DFT results

Task: estimate the DD-PBE0 on HSE06 geometries result for a Zn dopant on a Ga site in β-Ga2O3 (charge +1, spin 1, on the Ga site with 4 O at a mean 1.84 Å, about Cs symmetry, nucleus: Ga with 6 O at 1.92 to 2.06 Å, 2.04 Å from the atom with the most spin, mean of 2 alike) (remark: the isotropic part lacks core polarization).
Answer: A_iso(⁶⁹Ga) -24.0 MHz and ⁶⁹Ga anisotropic hyperfine parameter b (A∥ = a + 2b) 0.14 MHz

Task: estimate the PBEsol on HSE06 geometries result for Ge on N's site in wurtzite GaN [P63mc] (charge +1, spin 1, about C3v symmetry, nucleus: Ga with 3 N at 1.90 to 1.92 Å and 1 Ge at 2.35 Å, 2.35 Å from the atom with the most spin, mean of 3 alike) (remark: the isotropic part lacks core polarization).
Answer: A_iso(⁶⁹Ga) 34.9 MHz and ⁶⁹Ga anisotropic hyperfine parameter b (A∥ = a + 2b) 24.3 MHz

Q: What does DFT-HSE06 give for vanadium (V, which isn't a vacancy) on Ga's site in InGaZnO4 [P2/m] (Ga and Zn ordered in rows, charge +1, spin 1/2, about Cs symmetry, nucleus: Ga with 4 O at 1.85 to 1.87 Å, 3.23 Å from the atom with the most spin) (remark: the isotropic part lacks core polarization)?
A: The A_iso(⁶⁹Ga) is 1.78 MHz and the ⁶⁹Ga anisotropic hyperfine parameter b (A∥ = a + 2b) is 0.48 MHz.

Task: estimate the DD-PBE0 on HSE06 geometries result for the C interstitial in GaAs (charge +1, spin 1/2, about C2v symmetry, nucleus: Ga with 4 As at 2.43 to 2.46 Å, 3.47 Å from the atom with the most spin, mean of 4 alike) (remark: the isotropic part lacks core polarization).
Answer: A_iso(⁶⁹Ga) 117 MHz and ⁶⁹Ga anisotropic hyperfine parameter b (A∥ = a + 2b) 9.00 MHz

Q: What does DD-PBE0 on HSE06 geometries give for a Ga-site vacancy in GaP (charge -2, spin 1/2, about C3v symmetry, nucleus: Ga with 4 P at 2.33 to 2.40 Å, 5.8 Å from the atom with the most spin, mean of 3 alike) (remark: the isotropic part lacks core polarization)?
A: The A_iso(⁶⁹Ga) is 29.2 MHz and the ⁶⁹Ga anisotropic hyperfine parameter b (A∥ = a + 2b) is 3.94 MHz.